compound	symmetry	system	functional	remark	result
VMoF6	P4/mmm	-	DFT-r2SCAN	-	highest spin magnetic moment among all atomic sites 2.362 μB
InB4Sb5	Cm	neutral B vacancy (site 2 of 2), 30-atom cell, from the pure elements	SevenNet-0 (machine-learned potential)	-	defect formation energy -0.2 eV
Fe3PtPdNi7	Pmm2	-	DFT-r2SCAN	-	unit cell dimension a 3.609 Å; unit-cell parameter b 3.619 Å; lattice parameter c 10.79 Å
Au4Ag	C2/m	-	DFT-HSE06	-	calculated band-gap energy 0.0 eV
Rb2PdP2	Cmcm	neutral P self-interstitial, 30-atom cell	DFT-r2SCAN	-	calculated widest band gap in the vicinity of the Fermi level 0.489 eV; calculated energy separation between the highest filled and lowest empty states 0.489 eV
Nb2Co5Ir	I4/mmm	-	DFT-r2SCAN	-	mass per unit volume 11.32 g/cm^3; mean nearest-neighbour distance 2.589 Å; unit cell dimension a 5.201 Å; lattice parameter c 7.292 Å; average nearest-neighbor distance around Ir (CN = 12) 2.593 Å; average nearest-neighbor distance around Co (CN = 12) 2.593 Å
YCuP (11-20) surface	P-6m2	5.8 Å film	DFT-HSE06	doubtful: it includes the strain energy of another functional's geometry	specific surface energy 1.5 J m-2
Y4Pd3Ge	Pmm2	neutral Ge vacancy, 32-atom cell	DFT-r2SCAN	-	mean outward displacement of first-shell atoms from the defect site 0.026 Å; maximum displacement of a host atom from its unrelaxed position 0.134 Å
Zr4Nb2C3N3	C2/m	neutral C vacancy (site 2 of 2), 36-atom cell	DFT-r2SCAN	-	N(E) within ~0.4 eV of E_F 0.288 states/eV per atom
Au6Ag2Ge	Cmmm	-	DFT-r2SCAN	-	unit cell dimension a 7.993 Å; unit-cell parameter b 14.19 Å; lattice parameter c 2.841 Å
SrPdSe2	Cmcm	-	DFT-PBEsol	-	volume per atom 25 Å³ per atom
MgCd2Se2Te (11-20) surface	P3m1	4.4 Å film	WC	-	calculated lowest direct bandgap 2.555 eV
wolframite-type ScTaO4	P2/c	Si substitutional on O (next to 2 Sc and 1 Ta), 1 in 16	DFT-HSE06	-	calculated widest band gap in the vicinity of the Fermi level 2.102 eV; calculated energy separation between the highest filled and lowest empty states 1.153 eV
MnCoPtGa	-	(110) surface slab, about 8 Å thick, with Ni for the outermost Co	DFT-HSE06	-	calculated band-gap energy 0.0 eV
HgSn3SbAs (010) surface	P2_1/m	6.1 Å film	DFT-HSE06	doubtful: it includes the strain energy of another functional's geometry	specific surface energy 0.3 J m-2
Ti3In2Se6 (010) surface	C2/m	10.6 Å film	MACE-MPA-0 (machine-learned potential)	-	specific surface energy 0.4 J m-2
CdZn4S2Te3	Cm	(010) surface, 4.2 Å film	HISS	-	calculated band-gap energy 3.7 eV
SrWO4	C2/c	Cd substitutional on W, 1 in 4	DFT-r2SCAN	-	net spin magnetization integrated over the cell 4 μB; highest spin magnetic moment among all atomic sites 0.847 μB
RbAu3Si	R3	neutral Au-on-Si antisite, 35-atom cell, from the pure elements	PET-MAD-S 1.6+D3(BJ) (machine-learned potential)	-	defect formation energy 0.9 eV
V3Co	Pm-3n	Ru substitutional on vanadium, 1 in 24	DFT-PBEsol	-	energy of substitution 0.0 eV
MoRh2Ni	Amm2	-	DFT-r2SCAN	-	unit cell dimension a 4.261 Å; unit-cell parameter b 5.383 Å; lattice parameter c 9.274 Å; mass per unit volume 11.25 g/cm^3; mean nearest-neighbour distance 2.613 Å; average nearest-neighbor distance around Ni (CN = 12) 2.653 Å
Fr3K2AgSb2	R-3m	neutral Sb-on-Ag antisite defect, 32-atom cell	DFT-HSE06	-	net spin magnetization integrated over the cell 2 μB; highest spin magnetic moment among all atomic sites 0.507 μB
Mg4Rh3Cu (100) surface	I4/mmm	6.6 Å film	HISS	doubtful: it includes the strain energy of another functional's geometry	specific surface energy 1.6 J m-2
TiCu2 (10-10) surface	P6_3/mmc	4.2 Å film	DFT-r2SCAN	-	net magnetization 0.4 μB per atom
Ti4GeC2P	P-6m2	neutral C vacancy, 32-atom cell, from the pure elements	SevenNet-0 (machine-learned potential)	-	defect formation energy 2.6 eV
ZrOTe	P4/nmm	freestanding sheet, 2 layers	SevenNet-0+D3(BJ) (machine-learned potential)	-	cleavage energy E_cl 0.7 J m-2
RuNi8 (101) surface	I4/mmm	12.7 Å film	HSEsol	-	calculated band-gap energy 0.0 eV
Hf3MnN	Cmcm	-	BEEF-vdW	doubtful: it includes the strain energy of another functional's geometry	formation energy from the elements -0.8 eV per atom
eta-carbide Nb3Cr3C	-	Ti substitutional on Nb, 1 in 12	DFT-r2SCAN	-	unit cell dimension a 11.48 Å; average distance from the dopant site to its 2 nearest neighbors 2.135 Å; per-atom volume change ΔV/V_0 -0.545 %
Pd5SnSe2	-	neutral Sn-on-Se antisite in a sheet, 32-atom cell	DFT-r2SCAN	-	distance between the outermost atomic planes 7.285 Å; mean outward displacement of first-shell atoms from the defect site -0.010 Å; maximum displacement of a host atom from its unrelaxed position 0.028 Å
Cu2HgSnSe2Te2	Fmm2	-	DFT-r2SCAN	-	volume per atom 27 Å³ per atom
ZrAgZn2	P4/mmm	Al substitutional on Zn, 1 in 16	DFT-r2SCAN	-	N(E) within ~0.4 eV of E_F 0.509 states/eV per atom